First-principles data

Calculations on Fe2GaAs (P21) (-1% (001) biaxial strain) with DFT-LDA yield a distance from Ga to its farthest first-shell neighbor of 2.869 angstrom and a strain perpendicular to the (001) plane of 1.033 %. Calculations on a 2D slab of HfSe2 (in-plane strain: +1%, biaxial) with GGA-PBE yield a CBM depth below vacuum of 4.84 eV. Calculations on Ge3CO8 (C2) with r²SCAN yield an average electron effective mass of 0.49 m_e. With GGA-PBEsol, we obtain for AgCuCr2O4 (C2/m) (sheared by +6.75% between the [100] and [010] axes) (remark: doubtful) a shearing stress of 1.710 GPa. With GGA-PBEsol, we obtain for Ga5AlP4As2 (P3m1) (+0.8% axial strain in the [11-20] direction) a V/N of 21.7 Å³/atom. With rVV10, we obtain for Hf6TaC7 (R-3m) (remark: doubtful: it includes the strain energy of another functional's geometry) an enthalpy of formation of -0.92 eV/atom. Calculations on Au4SnSb (R3) (under 8 GPa pressure) with GGA-PBE yield a V/N of 19.7 Å³/atom. Calculations on δ-HfN (-3% (001) biaxial strain) with r²SCAN yield a calculated density of 14.63 g cm⁻³, an average nearest-neighbour interatomic distance of 2.188 angstrom, a shortest bond length from Hf to its first coordination sphere of 2.188 angstrom, a distance from Hf to its farthest first-shell neighbor of 2.282 angstrom and a strain perpendicular to the (001) plane of 1.191 %. Experimentally, unstrained HfN (Fm-3m) has a density of 13.8 g/cm³. With GGA-PBE, we obtain for ScCd2 (I41/amd) a DOS within ~0.4 eV of E_F of 0.844 states/eV per atom. With GW (G0W0 from PBE), we obtain for KNbO3 (Pm-3m) a computed bandgap of 2.49 eV. Calculations on GaAlAsSb (P3m1) with PET-OMAD-S (machine-learned potential) yield an enthalpy of formation of -0.23 eV/atom. Calculations on InGaAlAs3 (P3m1) with HSE yield a computed bandgap of 0.83 eV.